Calculated properties

We ran DFT (r2SCAN) on the 12 O atoms (those within 4 Å of the defect) at an O vacancy (charge +2; the missing O was bonded to 1 In, 1 Ga and 2 Zn; nearest metals Zn at 2.1 Å, Zn at 2.3 Å, In at 2.5 Å, Zn at 3.0 Å and Ga at 3.1 Å) in a-InGaZnO4 (cooling rate 3 K/ps) (remark: not checked against measurements; a learned potential made the glass; includes a lasting rearrangement of the glass; without the cell's charged background, about 0.2 eV higher per unit of positive charge) and found that its site-averaged initial-state O 1s CLBE shift relative to the same sites without the defect is 0.18 eV.